free-standing ZrO₂ slab (parent phase: tetragonal P42/nmc, orientation: (100), cation layers: 8), indexed on a 3.6 × 3.6 × 5.2 Å cell, with 5 H2O taken up on each face per 37 Å² cell / r2SCAN+rVV10 (remark: not checked against measurements) / surface excess stress parallel to the cell edge of length 5.20 Å (positive values indicate tension) -0.92 N/m / surface stress σ_s perpendicular to the 5.20 Å cell vector (negative if compressive) -2.08 N/m / magnitude of the surface stress f_xy (x along the 5.20 Å cell edge) 0.29 N/m
freestanding (11-20)-oriented film of wurtzite ZnO (P63mc, 10 cation layers thick), with 1 NH3 taken up on each face per 29 Å² cell / r2SCAN+rVV10 (remark: not checked against measurements) / surface excess stress parallel to the cell edge of length 5.20 Å (positive values indicate tension) -0.10 N/m / surface stress σ_s perpendicular to the 5.20 Å cell vector (negative if compressive) 0.36 N/m / magnitude of the surface stress f_xy (x along the 5.20 Å cell edge) 0.00 N/m